DFT results

Formula; Space group; System; Theory; Remark; Result
YRuSi; Pnma, orthorhombic; r2SCAN-optimized geometry with lattice parameters b < a < c; r2SCAN+SOC; -; specific Sharvin conductance, (111) plane 0.486 ×10¹⁵ S/m²
InGaZnO4 (amorphous, low density, 5.53 g/cm³); -; "Zn atom (bonded to 4 O; 3.50 Å from the defect) at interstitial H (charge -1; as a hydroxyl; nearest metals Ga at 2.4 Å, Zn at 2.5 Å, Ga at 2.7 Å, In at 2.9 Å and Zn at 3.0 Å)"; DFT-r2SCAN; "such values missed their lab check; a learned potential made the glass; metals trap two of the electrons, and in HSE06 such forms are almost never as stable as charge +1; includes a lasting rearrangement of the glass"; "⁶⁷Zn NMR quadrupolar coupling parameter C_Q 39.3 MHz; η (EFG) 0.70"
wurtzite GaN; P63mc; Mn on Ga's site next to a vacancy of Ga, net spin 3 μB at charge -2 and 4 μB at charge -3; HISS; "a lower electronic state was found; such values missed their lab check"; "vertical photoluminescence energy for electron capture at charge -2 1.01 eV; vertical photoionization energy for electron emission from charge state -3 2.35 eV; vertical emission energy for radiative capture of a hole by the defect in charge state -3 1.70 eV; vertical optical transition energy for hole ionization at q = -2 3.05 eV"
freestanding rutile-type TiO2 (P42/mnm) nanosheet with (110) faces and a thickness of 4 cation layers; -; +2% equibiaxial strain, adsorbate-free; HSE06 on r2SCAN+rVV10 geometries; "not checked against measurements; the k-mesh can miss a band edge"; "average ionization potential of the two surfaces 8.34 eV; mean electron affinity of the two faces 4.54 eV; calculated energy band gap (counting any surface states) 3.8 eV"
amorphous HfO2 with 6.7 OH per nm²; -; "reaction Ru(tmm)(CO)3 → Ru(tmm)(CO)2* + CO (Ru(tmm)(CO)3 = tricarbonyl(trimethylenemethane)ruthenium) at a full inhibitor layer of bis(dimethylamino)dimethylsilane (bound by SiMe2(NMe2)2 + H* → SiC4H12N* + C2H7N; 1.7 per nm²), less one molecule per cell,, 1.19 nm² cell, gas at 10 Pa"; transition-state theory on rev-vdW-DF2//r2SCAN+rVV10; "not checked against measurements; a spectator ligand has slipped on or left its metal; one patch of a glass that a learned potential made; with estimated vibrations"; "log10 of the net rate per site in s⁻¹ at 150 °C, ignoring competing reactions -13.3; log10 of the net rate per site in s⁻¹ at 250 °C, ignoring competing reactions -10.8; log10 of the net rate per site in s⁻¹ at 350 °C, ignoring competing reactions -9.1"
SiBr4 adsorbed on silicon (100)-(2×1) terminated with one Cl per dimer atom; -; molecular adsorbate, areal density 0.85 nm⁻²; r2SCAN+rVV10; -; "Bader net charge on the adsorbed molecule or its fragments 0.01 e; vacuum level shift upon adsorption 0.03 eV"
aqueous half-reaction [MoF3(OH)2(H2O)]⁻ + H⁺ + e⁻ ⇌ [MoF3(OH)(H2O)2]⁻; -; -; r2SCAN-D4/SMD//B3LYP-D4 with 12 explicit outer waters; the method's mean absolute error on like measurements is 0.30 V; E⁰ vs. standard hydrogen electrode -0.05 V
gaseous SnCl(thf); -; name: chloro(tetrahydrofuran)tin; ωB97M-V//ωB97X-D3(BJ); not checked against measurements; adiabatic electron affinity (anion is a weakly bound complex of fragments) 0.97 eV
surface reaction Ti(CH3C(CH3)O)(ads) → Ti(ads) + CH3C(CH3)O(ads) on Al3Ti(110) (Al termination); -; -; harmonic transition-state theory on optB88-vdW//rev-vdW-DF2; the same calculation in rev-vdW-DF2 missed its lab check on barriers; "decadic logarithm of the forward rate coefficient in s⁻¹ at 200 °C -2.1; decadic logarithm of the forward rate coefficient in s⁻¹ at 300 °C 0.5; decadic logarithm of the forward rate coefficient in s⁻¹ at 400 °C 2.3; log10(k_rev/s⁻¹) at 300 °C, per site at unit coverages 8.8"
hydroxylated wurtzite ZnO(0001), with 5.6 bridging OH per nm²; -; "reaction O-ZnEt* + O3 → O-Zn(OOOEt)* (oxidant's insertion; following O-H* + ZnEt2 → O-ZnEt* + C2H6; the grafted Zn is bonded to one O and one OH of the surface), 1.08 nm² cell"; rev-vdW-DF2//r2SCAN+rVV10; "not checked against measurements; an electron probably moves on adsorption; its electronic state is in doubt; the polar slab has an unscreened field; the surface has already gained unpaired spins"; E_ads before reaction (negative = bound) -1.31 eV
the gas-phase abstraction Ga(C2H5)3 + H → Ga(C2H4)(C2H5)2 + H2; -; -; transition-state theory with Eckart tunneling on ωB97M-V//ωB97X-D3(BJ); -; "log10 of the ratio of reaction rate to collision rate at 100 °C in the high-pressure limit -5.5; log10 of the ratio of reaction rate to collision rate at 200 °C in the high-pressure limit -4.8; log10 of the ratio of reaction rate to collision rate at 300 °C in the high-pressure limit -4.4; log10 of the ratio of reaction rate to collision rate at 400 °C in the high-pressure limit -4.1"
diamond-cubic Ge; Fd-3m; vacancy of Ge, at the measured lattice, charge -3, spin 1/2, about C1 symmetry, nucleus: Ge with 4 Ge at 2.46 to 2.51 Å, 5.68 Å from the atom with the most spin; DFT-HSE06; "probably depends on the cell's size; sensitive to the k-mesh; the isotropic part lacks core polarization"; "a_iso(⁷³Ge) -5.62 MHz; b(⁷³Ge) (hyperfine tensor with A∥ = a + 2b) -1.12 MHz"
reaction AlCpI2* → AlI2* + (Cp)* on Al-terminated Al3Ta(110); -; -; harmonic transition-state theory on r2SCAN+rVV10//rev-vdW-DF2; the same calculation in rev-vdW-DF2 missed its lab check on barriers; "decadic logarithm of the forward rate coefficient in s⁻¹ at 200 °C 7.5; decadic logarithm of the forward rate coefficient in s⁻¹ at 300 °C 8.4; decadic logarithm of the forward rate coefficient in s⁻¹ at 400 °C 9.1; log10(k_rev/s⁻¹) at 300 °C, per site at unit coverages 10.6; log10 of the reactive sticking probability at 300 °C 0.0"
β-Si3N4(0001) with 6.0 OH and 6.0 NH per nm², carrying the product of O-H* + Ru(tmm)(CO)3 → O-Ru(CO)3(tmm·H)*; -; reaction Ru(CO)3(tmm·H)* + H2 → Ru(CO)2(tmm·H)(H2)* + CO, simulation cell cross-section 1.50 nm²; HSE06-D3(BJ)//r2SCAN+rVV10; "not checked against measurements; the slab has a lower form"; "E(adsorbed products) − E(separated reactants) 0.52 eV; ΔEr for non-interacting reactants going to non-interacting products 0.69 eV; E_des of the gaseous product 0.17 eV"
nickel monoaluminide; Pm-3m, cubic; freestanding 0.72 nm (100) film, 5 atomic layers, Al-terminated on both sides, ordered O adlayer of 6.1 atoms/nm² on the top surface, T = 300 K, transport along [010]; DFT-r2SCAN; "not checked against measurements; for the clean film: a slightly lower magnetic state may exist"; ballistic conductance relative to the clean film along the same crystal direction 0.689
molybdenum phosphide; P-6m2, hexagonal; freestanding 0.48 nm (0001) film, 3 atomic planes, both outermost planes Mo, [11-20] transport at 300 K; PBEsol + non-self-consistent spin-orbit coupling on rescaled r2SCAN geometries; not checked against measurements; "ballistic conductance normalised to width 7.66 G₀/nm; ballistic conductance per unit cross-sectional area 1.25 ×10¹⁵ S/m²; ballistic G/A as a fraction of the bulk value 2.00; conductivity normalised by its bulk value at the same constant τ 1.58"
amorphous indium gallium zinc oxide with an atomic ratio of In:Ga:Zn = 2:1:2; -; 28 Zn atoms, pristine, quenched model 2; DFT-r2SCAN; "such values missed their lab check; a learned potential made the glass"; "mean absolute C_Q(⁶⁷Zn) (all sites) 21.5 MHz; mean abs(C_Q) of ⁶⁷Zn (22 sites, Zn–O CN = 4) 22.9 MHz; mean abs(C_Q) of ⁶⁷Zn (6 sites, Zn–O CN = 5) 16.0 MHz"
amorphous indium gallium zinc oxide with an atomic ratio of In:Ga:Zn = 2:2:1; -; "O atom (bonded to 1 In and 2 Ga; 2.40 Å from the defect) at interstitial H (charge +1; as a hydroxyl; nearest metals Ga at 2.4 Å, In at 2.6 Å, In at 2.7 Å, In at 3.0 Å and Ga at 3.3 Å)"; DFT-r2SCAN; "such values missed their lab check; a learned potential made the glass; includes a lasting rearrangement of the glass"; "¹⁷O quadrupolar coupling constant C_Q 5.46 MHz; η (EFG) 0.66"
bare Ru(0001); -; "reaction Hf(MeCp)2Me(OMe) → Hf(MeCp)2(OMe)* + Me* (Hf(MeCp)2Me(OMe) = methoxo(methyl)bis(methylcyclopentadienyl)hafnium) at a full inhibitor layer of acetylacetone (enol) (bound by Hacac → C5H7O2* + ½ H2; 2.5 per nm²), 1.57 nm² cell"; r2SCAN+rVV10; not checked against measurements; E(adsorbed products) − E(separated reactants) -0.60 eV
gaseous RhCl(PF3)2⁺; -; doublet, cation of: chlorobis(trifluorophosphine)rhodium; ωB97X-D3(BJ); -; zero point energy (ZPE) 0.654 eV
Os monovacancy on the Al termination of CsCl-type OsAl(100); -; without reconstruction, thermodynamically most stable termination; DFT-PBEsol; not checked against measurements; effective formation energy for the stoichiometric composition of the bulk at 300 °C, relative to that bulk 1.01 eV
dissociative electron attachment to gas-phase SnFBr2 yielding SnFBr⁻ + Br; -; -; CCSD(T)//ωB97X-D3(BJ); not checked against measurements; Eth (thermochemical, 0 K) -0.21 eV
clean W(110) surface; -; "reaction Mo(NtBu)2(NMe2)2 → Mo(NtBu)2(NMe2)* + NMe2* (Mo(NtBu)2(NMe2)2 = bis(tert-butylimido)bis(dimethylamido)molybdenum) at a full inhibitor layer of butylphosphonic acid (bound by BuPO3H2 → PC4H10O3* + ½ H2; 5.4 per nm²), surface cell area 1.48 nm², p = 10 Pa"; transition-state theory on r2SCAN+rVV10; "not checked against measurements; a surface atom is drawn up, over an unknown barrier; from a constrained structure, not a true saddle; its electronic state is in doubt; the final products' energy is unknown; with estimated vibrations"; "log10 of the net rate per site in s⁻¹ at 150 °C, ignoring competing reactions -135.2; log10 of the net rate per site in s⁻¹ at 250 °C, ignoring competing reactions -110.6; log10 of the net rate per site in s⁻¹ at 350 °C, ignoring competing reactions -93.9"
palladium silicide; P-62m, hexagonal; off-stoichiometric, +0.2 at.% Si; r2SCAN + transition-state theory with r2SCAN vibrations; "this method missed its lab check on diffusion in compounds; the vibrations may not be converged with the k-points; the crystal distorts easily, so it may depend on the cell; may be far off, as the crystal is nearly unstable; a lower path may exist"; "common logarithm of the c-axis net-transport diffusivity (not the tracer value) of whole formula units in cm²/s at 100 °C -22.1; common logarithm of the c-axis net-transport diffusivity (not the tracer value) of whole formula units in cm²/s at 300 °C -15.3; common logarithm of the c-axis net-transport diffusivity (not the tracer value) of whole formula units in cm²/s at 400 °C -13.5; D0 for net transport of whole formula units (not tracer), ∥ c 0.002 cm²/s"
sapphire (alumina); -; N_O-C_O, charge 0, spin 1/2, about C1 symmetry, nucleus: Al with 5 O at 1.84 to 2.01 Å and 1 N at 1.92 Å, 2.81 Å from the atom with the most spin; DD-PBE0 on HSE06 geometries; -; spin density integrated over the atom's Voronoi cell 0.017 electrons
α-quartz SiO2; P3221; S on O's site, charge +1, spin 1/2, about C1 symmetry, nucleus: O with 2 Si at 1.59 to 1.63 Å, 2.87 Å from the atom with the most spin; DD-PBE0 on HSE06 geometries; -; "isotropic hyperfine interaction with the oxygen-17 nucleus -7.04 MHz; ¹⁷O anisotropic HFCC A_aniso (A∥ = A_iso + 2A_aniso) -4.13 MHz; CQ(¹⁷O) -5.17 MHz; spin density integrated over the atom's Voronoi cell 0.022 electrons"
gas-phase ion-pair formation e⁻ + Ga(vinyl) → Ga⁺ + C2H3⁻ + e⁻; -; -; CCSD(T)//ωB97X-D3(BJ); not checked against measurements; Eth (thermochemical, 0 K) 8.36 eV
pentatitanium trisilicide; P63/mcm, hexagonal; solute Ta atoms, chemical potentials bounded by the elemental phases or spontaneous vacancy formation, competing compounds not considered; RPBE on r2SCAN geometries; the same calculation in r2SCAN missed its lab check; "equilibrium activation energy for diffusion by the Ti vacancy mechanism, relative to its most stable site (Ti-rich limit) 5.52 eV; Q (V_Ti mechanism, equilibrium, Si-rich, from the most stable site) 4.32 eV"
F in-diffusion at Al/Ir-terminated IrAl(110); -; fluorine at 2.0 atoms per nm², moving from its lowest energy minimum at depths up to 2.15 Å to its lowest at depths of 2.15 to 4.3 Å; r2SCAN+rVV10 on rescaled rev-vdW-DF2 geometries; "not checked against measurements; a whole plane shifted sideways, so it may depend on the slab's size"; overall barrier height excluding zero-point energy 0.73 eV
fifth transition state in the aqueous cleavage of the Si-N bond of Si(NH2)3-N(SiH3)2 (a cluster model of silicon nitride) by HF with H3PO4; -; "3 further explicit waters, etchant at 1 mol/L, its parts already together, associative path; at this point: Si-N breaks"; B3LYP-D4/C-PCM; -; "interatomic distance r(Si-N) for the bond to the departing group 2.841 angstrom; magnitude of the imaginary vibrational frequency 88 cm^-1"
gaseous LiCp; -; name: (cyclopentadienyl)lithium; ωB97M-V//ωB97X-D3(BJ); not checked against measurements; "vertical IE 8.06 eV; adiabatic IE 7.59 eV"
BaPtSi3; I4mm, tetragonal; DFT-r2SCAN optimised crystal structure; DFT-r2SCAN; -; average carrier speed at the Fermi level 7.40 ×10⁵ m/s